Simulation summary

Calculations on an O atom (neighbours Ga at 1.94 Å (which has 6 O), Ga at 1.96 Å (5 O), Ga at 1.97 Å (5 O), Zn at 2.25 Å (4 O); 3.95 Å from the defect) at interstitial H (charge -1; as H on metal; nearest metals Ga at 1.7 Å, Zn at 1.7 Å, Ga at 3.0 Å, In at 3.3 Å and Ga at 3.4 Å) in amorphous InGaZnO4 with DFT (r2SCAN) (remark: not checked against measurements; a learned potential made the glass; the structure isn't a minimum in HSE06; usually not the lowest form at this charge; without the cell's charged background, about 0.2 eV higher per unit of positive charge; with the core hole its sign may differ) yield an O 1s binding energy shift in the initial-state approximation, relative to the O mean in the pristine film of -0.17 eV and an initial-state O 1s core-level binding energy shift relative to the same atom in the defect-free structure of -0.67 eV.